Computed values

the dissociation of gaseous IrI(CO) into IrI and CO was studied in ωB97M-V//ωB97X-D3(BJ) (remark: not checked against measurements; a ground state's spin is unsure), where its 0 K bond dissociation energy equals 2.24 eV.